According to HSE06 on r2SCAN+rVV10 geometries, O-deficient, C-doped tetragonal ZrO2 (P42/nmc) with 1.56% C on anion sites and 1.56% compensating vacancies on O sites (stress-free, Zr32CO62 cell) (remark: not checked against measurements) has a calculated E_gap (counting any defect levels) of 3.85 eV.